{"compound": "Sc3TiZn4", "space_group": "#123", "method": "DFT (r2SCAN)", "E_f [eV/atom]": -0.35}